DFT results

Task: estimate the PBEsol result for the band of the O-H stretch of OH bonded to two Al (the lower in wavenumber of 2 such; one mode per cell) at the reacting site before the step O-H* + SiMe3(NMe2) → O-SiMe3* + HNMe2 on hydroxylated α-Al2O3(0001) (15.3 bridging OH/nm²) (1.4 nm² cell) (remark: not checked against measurements; rough, from few k-points).
Answer: IR intensity per cell summed over both in-plane directions 27 km/mol

Q: What does PBEsol give for the band of the antisymmetric stretch of H bonded to two Si (one mode per cell) at the reacting site after the step Si2H6(g) → Si2H5* + H* (at the two atoms of one dimer (bare Si and bare Si)) on bare silicon (001) surface with a 2×1 reconstruction (2.4 nm² cell) (remark: not checked against measurements; the product may have lower forms)?
A: The infrared intensity I⊥ (per cell, field perpendicular to the surface plane) is 67 km/mol.

Q: What does PBEsol give for the band of the antisymmetric N-H stretch of weakly hydrogen-bonded NH2 bonded to Si (3 modes per cell) at the reacting site after the step N-H* + SiMe3(NMe2) → N-SiMe2(NMe2)* + CH4 on β-Si3N4(0001) with 6.0 NH2 and 6.0 NH per nm² (1.5 nm² cell) (remark: not checked against measurements; the product may have lower forms)?
A: The infrared intensity I⊥ (per cell, field perpendicular to the surface plane) is 24 km/mol.

Task: estimate the r²SCAN+rVV10 result for the band of the scissor of SiH2 bonded to Si (mixed with the scissor of SiH2 bonded to two Si; one mode per cell) at the reacting site after the step Si2H6(g) → Si2H5* + H* (at the two atoms of one dimer (bare Si and bare Si)) on clean Si0.75Ge0.25(001)-2×1 (2.4 nm² cell) (remark: not checked against measurements; this method's intensities are noisy on Si and Ge, and weak ones by twofold or more; the product may have lower forms).
Answer: infrared intensity I⊥ (per cell, field perpendicular to the surface plane) 1.0 km/mol